Calculated properties

I1 Na3 S1 (Pm-3m, no. 221) was studied in r2SCAN+D4, where its directional harmonic mean hole mass ⟨1/mh*⟩⁻¹ equals 1.061 m₀, its GH equals 13.09 GPa, its Hill-averaged Young's modulus equals 32.58 GPa, its Poisson's ratio (Hill) equals 0.244 and its longitudinal sound velocity vl (polycrystalline) equals 3.861 km/s.